{"compound": "Zn₂Sr", "space_group": "P6/mmm, hexagonal", "method": "r2SCAN", "E_form [eV/atom]": -0.25}
{"compound": "PdNa₂Sb", "space_group": "F-43m, cubic", "method": "r2SCAN", "E_form [eV/atom]": -0.40}
{"compound": "SrSnTeO6", "space_group": "P312", "method": "HSE06", "E_form [eV/atom]": -1.81}
{"compound": "GaAuHf", "space_group": "P-6m2, hexagonal", "method": "r2SCAN", "E_form [eV/atom]": -0.58}